crystal  space group  method  calculated minimum direct energy gap [eV]
tetragonal ordered Sr₀.₈Ba₀.₂S  #139  rSCAN  2.748
tetragonal Zn₃SeTe₂  #119  PBEsol+D3  1.143